Computed values

Within EV93, the (110) surface of Zr3Ti2Zn (P4/mmm) (8.6 Å film) is found to have a density of states N(E) averaged over approximately E_F ± 0.2 eV of 1.504 states/eV per atom.

Within DFT-PBEsol, a (001)-oriented surface of TaPt₂ (Cmcm) (11.8 Å film) is found to have a density of states N(E) averaged over approximately E_F ± 0.2 eV of 0.520 states/eV per atom.

A (112̄0)-oriented surface of BaCuZn₂ (R3̄m) (6.4 Å film) was studied in WC, where its density of states N(E) averaged over approximately E_F ± 0.2 eV equals 0.709 states/eV per atom.

Within HSEsol, a (101̄0)-oriented surface of MnFeSi (P6̄2m) (5.5 Å film) is found to have a density of states N(E) averaged over approximately E_F ± 0.2 eV of 0.246 states/eV per atom, a spin polarization near the Fermi level of 21.86 % and a largest on-site spin moment of 3.809 Bohr magnetons.

Within DFT-PBEsol, WMoSiGe₃ (Cm) is found to have a density of states N(E) averaged over approximately E_F ± 0.2 eV of 0.202 states/eV per atom, a Voigt–Reuss–Hill shear modulus of 157.8 GPa, a VRH Young's modulus of 372.7 GPa, a Hill-averaged Poisson ratio of 0.181, a polycrystalline longitudinal sound velocity of 6.349 km/s and a transverse wave speed c_T in a polycrystalline solid of 3.962 km/s.

Within r2SCAN+SOC, Zr₆In₂N (Fm3̄m) is found to have a density of states N(E) averaged over approximately E_F ± 0.2 eV of 1.166 states/eV per atom.

Within DFT-PBEsol, a (010)-oriented surface of Sr₃Au₄Al₂ (C2/m) (4.6 Å film) is found to have a density of states N(E) averaged over approximately E_F ± 0.2 eV of 0.595 states/eV per atom.

Within HISS, a (0001)-oriented surface of MgGa₂ (P6₃/mmc) (3.4 Å film) is found to have a density of states N(E) averaged over approximately E_F ± 0.2 eV of 1.123 states/eV per atom.

Within DFT-PBEsol, a (110)-oriented surface of Pd₄SiP (I4₁/amd) (4.0 Å film) is found to have a density of states N(E) averaged over approximately E_F ± 0.2 eV of 0.517 states/eV per atom.

Within DFT (LDA), a thin film exposing the (101) face of NbPd (about 9 Å thick ({111} on the underlying cubic axes), with Ta for the outermost Nb) is found to have a density of states N(E) averaged over approximately E_F ± 0.2 eV of 0.912 states/eV per atom.

The (100) surface of Ag4Al (I4/m) (9.5 Å film) was studied in r2SCAN+D4 (remark: doubtful), where its density of states N(E) averaged over approximately E_F ± 0.2 eV equals 0.308 states/eV per atom.

Within DFT-PBEsol, a thin film exposing the (110) face of YAg₂In (about 10 Å thick, with Cd for the outermost Ag) is found to have a density of states N(E) averaged over approximately E_F ± 0.2 eV of 0.429 states/eV per atom.

A (101̄0)-oriented surface of Hf₂Fe₃Sn (P6₃/mmc) (4.4 Å film) was studied in DFT-PBEsol, where its density of states N(E) averaged over approximately E_F ± 0.2 eV equals 0.891 states/eV per atom, its spin polarization near the Fermi level equals -37.93 % and its largest on-site spin moment equals 2.296 Bohr magnetons.

Within r2SCAN+SOC, AgAuSn (F4̄3m) is found to have a density of states N(E) averaged over approximately E_F ± 0.2 eV of 0.363 states/eV per atom and an average band velocity magnitude at E_F of 11.29 10⁵ m/s.

A (001)-oriented surface of Au₂Ag (I4/mmm) (6.1 Å film) was studied in DFT-HSE06, where its density of states N(E) averaged over approximately E_F ± 0.2 eV equals 0.241 states/eV per atom.

The (110) surface of TiAuZn2 (F-43m) (8.8 Å film) was studied in DFT-HSE06, where its density of states N(E) averaged over approximately E_F ± 0.2 eV equals 0.406 states/eV per atom.

Within HSE12s+SOC, a (110)-oriented surface of L21 Ni₂CuSb (10.4 Å film) is found to have a density of states N(E) averaged over approximately E_F ± 0.2 eV of 0.354 states/eV per atom.

Within DFT (LDA), ZrNb2Mo (P4/mmm) is found to have a density of states N(E) averaged over approximately E_F ± 0.2 eV of 1.198 states/eV per atom and an average band velocity magnitude at E_F of 4.236 10⁵ m/s.

A 2D form of Sn₂Te₃ (R3̄m) (1 layer) was studied in DFT-PBEsol (remark: doubtful), where its density of states N(E) averaged over approximately E_F ± 0.2 eV equals 0.534 states/eV per atom.

Within PBEsol+SOC, the (010) surface of UCoGe (Pnma) (4.3 Å film) is found to have a density of states N(E) averaged over approximately E_F ± 0.2 eV of 1.607 states/eV per atom and a largest on-site spin moment of 0.581 Bohr magnetons.

The (100) surface of Pt2AgZn2 (P4/mbm) (11.0 Å film) was studied in rev-vdW-DF2, where its density of states N(E) averaged over approximately E_F ± 0.2 eV equals 0.257 states/eV per atom.

A (110) film of IrNiCuAl (about 8 Å thick, with Co for the outermost Al) was studied in DFT-HSE06, where its density of states N(E) averaged over approximately E_F ± 0.2 eV equals 0.271 states/eV per atom, its spin polarization near the Fermi level equals -7.14 % and its largest on-site spin moment equals 2.429 Bohr magnetons.

A (110)-oriented surface of La₃Pt₂Cu₄ (C2/m) (7.9 Å film) was studied in DFT-r2SCAN, where its density of states N(E) averaged over approximately E_F ± 0.2 eV equals 0.587 states/eV per atom.

PtV2S6 (C2/m) was studied in MGGAC, where its density of states N(E) averaged over approximately E_F ± 0.2 eV equals 0.163 states/eV per atom.

Within TASK, a (010)-oriented surface of TiW (Cmme) (6.8 Å film) is found to have a density of states N(E) averaged over approximately E_F ± 0.2 eV of 1.534 states/eV per atom.

Within DFT-r2SCAN, a (100) film of BaAu4As2 (about 12 Å thick (on the ordered crystal's own axes)) is found to have a density of states N(E) averaged over approximately E_F ± 0.2 eV of 0.301 states/eV per atom.

Mg₃Pr (Fm3̄m) was studied in DFT-PBEsol (remark: doubtful), where its density of states N(E) averaged over approximately E_F ± 0.2 eV equals 1.716 states/eV per atom, its average band velocity magnitude at E_F equals 1.398 10⁵ m/s and its spin polarization near the Fermi level equals 75.92 %.

Within DFT-HSE06, a thin film exposing the (110) face of YZr₂Ga (about 8 Å thick (on the ordered crystal's own axes)) is found to have a density of states N(E) averaged over approximately E_F ± 0.2 eV of 0.708 states/eV per atom.

Within DFT-PBEsol, a (001)-oriented surface of TaVSi (Pnma) (7.8 Å film) is found to have a density of states N(E) averaged over approximately E_F ± 0.2 eV of 0.659 states/eV per atom.

Within DFT-HSE06, a (100)-oriented surface of CaPt₂Ga₂ (I4/mmm) (6.1 Å film) (remark: doubtful) is found to have a density of states N(E) averaged over approximately E_F ± 0.2 eV of 0.269 states/eV per atom.

FeNi₄Al (C2/m) was studied in DFT-PBEsol, where its density of states N(E) averaged over approximately E_F ± 0.2 eV equals 0.842 states/eV per atom, its spin polarization near the Fermi level equals -31.91 %, its Voigt–Reuss–Hill shear modulus equals 86.17 GPa, its VRH Young's modulus equals 226.0 GPa, its largest on-site spin moment equals 2.573 Bohr magnetons and its Hill-averaged Poisson ratio equals 0.311.

Within DFT-PBEsol, a (112̄0)-oriented surface of AgCu₃ (R3̄m) (5.3 Å film) is found to have a density of states N(E) averaged over approximately E_F ± 0.2 eV of 0.352 states/eV per atom.